the gas-phase ligand exchange WF6 + AlH(CH3)2 → WHF5 + Al(CH3)2F
functional: PW6B95-D3(BJ)//ωB97X-D3(BJ)
remark: not checked against measurements
molar reaction enthalpy ΔrH at T = 298 K: -25.3 kJ/mol

single Cu adatom on clean TaC(100)
functional: transition-state theory on rev-vdW-DF2 with r2SCAN+rVV10's prefactor
remark: the same calculation in r2SCAN+rVV10 missed its lab check on barriers; only a scale, as the barrier is under 3 kT
single-path hopping rate in the most favorable direction at 400 °C: 1.1e+11 s⁻¹

clean (-111)-oriented monoclinic HfO₂ surface, reacted EtSH (split into C2H5S (on Hf) and H (on O)), surface coverage 0.76 nm⁻²
functional: r2SCAN on r2SCAN+rVV10 geometries
remark: other products may be lower
change in the vacuum energy level from the adsorbate-free to the adsorbate-covered surface: -0.32 eV

trigonal YOF, Mo incorporated on the Y sublattice (MoY)
functional: r2SCAN with HSE06 band edges
remark: such peaks were too low in GaN
peak emission energy Eem for electron capture at charge +2 (if radiative): 2.62 eV

zinc-blende GaAs, H interstitial next to B incorporated on the Ga sublattice (Hᵢ–B_Ga), charge -1, atom: B with 1 H at 1.20 Å and 3 As at 2.13 Å, part of the defect
functional: PBEsol ΔSCF on r2SCAN geometries
remark: such values missed their lab check, which had only other elements; one k-point can split like atoms by about 0.3 eV
B 1s core-level binding energy shift relative to substitutional B on the Ga site in charge state 0: -1.20 eV

SiO₂ glass with six Si atoms per OH group (represented by Si₃₆O₇₅H₆), one CH4 molecule, at the bottleneck in one periodic cell, closest contact 2.27 Å between H of the gas and O of the glass, opening centred 0.54 Å from the nearest atom of the undisturbed structure
functional: r2SCAN on r2SCAN+rVV10 geometries
remark: not checked against measurements; the glass is a bond-switching model
bottleneck energy of the easiest permeation path through the glass, relative to the permeant in vacuum: 1.15 eV
percolation barrier for diffusion through the glass, measured from the deepest site: 1.15 eV

freestanding (001)-oriented brookite (Pbca) TiO₂ film 5 cation layers thick, pristine surface, indexed using lattice parameters 9.2, 5.4 and 5.1 Å
functional: r2SCAN+rVV10
remark: not checked against measurements
average cation Bader charge in cation layer 1 from the surface (averaged over both surfaces): 2.24 e
average cation Bader charge in cation layer 2 from the surface (averaged over both surfaces): 2.34 e
average cation Bader charge in cation layer 3 from the surface (averaged over both surfaces): 2.35 e

gas-phase reaction AlCl3(NH3) → AlCl3 + NH3
functional: a collision-limit estimate on CCSD(T)//PBE0-D3(BJ)
remark: not checked against measurements
upper bound on log10(k∞/s⁻¹) at 200 °C: 0.3
upper bound on log10(k∞/s⁻¹) at 300 °C: 3.2
upper bound on log10(k∞/s⁻¹) at 400 °C: 5.3